DFT results

formula  space group  system  theory  remark  result  expt.
ScPdCu  Cmcm  -  r²SCAN  -  lattice constant a 4.264 Å; lattice constant b 8.961 Å; lattice constant c 5.114 Å  -
Ag4TeO4S  P2_13  Zn replacing Ag (Zn(Ag)) (3-fold site), 1 in 16  r²SCAN  doubtful  net spin moment of the cell 0.481 μB; largest spin moment on one atom 0.032 μB  -
La2Cu3GaGe4  P-4m2  neutral Cu-on-Ge antisite (site 1 of 3), 30-atom cell, from the pure elements  PET-MAD-S 1.6 (machine-learned potential)  -  formation energy 0.46 eV  -
WN  Pm-3m  -  r²SCAN  -  formation energy -0.48 eV per atom  WN (phase not stated): formation enthalpy -24 kJ/mol